First-principles data

an unsupported (011) nanosheet comprising 12 cationic layers of orthorhombic Pca21-HfO2 (polar axis c, with 1 × (F⁻ added on the positive face and O replaced by F on the negative face) per 37 Å² cell) was studied in one-shot HSE06 on r2SCAN+rVV10 orbitals and geometries (remark: not checked against measurements; the bare film is only metastable), where its reaction energy per pair of surface charges added to the bare film, consuming HF and releasing H2O (negative = favorable) equals -4.444 eV and its ΔIP vs. bare film (bulk VBM reference, mean of both surfaces) equals 1.25 eV.
Within LDA on r2SCAN+rVV10 geometries, an unsupported (101) nanosheet comprising 8 cationic layers of orthorhombic Pca21-Hf0.5Zr0.5O2 (polar axis c, Hf and Zr in alternate planes, with 1 × (O replaced by N on the positive face and H⁺ added on the negative face) per 37 Å² cell) (remark: not checked against measurements; the bare film is only metastable) is found to have a reaction energy per pair of surface charges added to the bare film, consuming NH3 and releasing H2O (negative = favorable) of 0.295 eV.
Within r2SCAN+rVV10, an unsupported (111) nanosheet comprising 10 cationic layers of orthorhombic Pca21-ZrO2 (polar axis c, with 1 × (OH⁻ added on the positive face and H⁺ added on the negative face) per 46 Å² cell) (remark: not checked against measurements; the bare film is only metastable) is found to have an E_ads per charge pair put on the faces of the bare film by taking up H2O (negative if favourable) of -3.288 eV.
Within one-shot HSE06 on r2SCAN+rVV10 orbitals and geometries, a freestanding (001)-oriented film of θ-phase Al2O3 (C2/m, 6 cation layers thick) (indexed on a 11.8 × 2.9 × 5.6 Å cell, 2×1 cell, with 5 H2O taken up on each face per 34 Å² cell) (remark: the same calculation in r2SCAN+rVV10 missed its lab check) is found to have a mean H2O uptake energy per molecule, relative to the adsorbate-free film (negative if downhill) of -1.199 eV.